Calculated properties

Crystal	Functional	Shortest B–Cu bond length between adsorbate and surface [Å]	Shortest H–Cu bond length between adsorbate and surface [Å]	Shortest N–Cu bond length between adsorbate and surface [Å]	Length of the B–H bond in the adsorbed state [Å]	Length of the B–N bond in the adsorbed state [Å]	Largest N-C bond length inside the adsorbate [Å]
BHN(C(CH3)(NCH3))(CH3) adsorbed on the Cu(111) surface	rev-vdW-DF2	2.06	1.70	2.05	1.29	1.46	1.48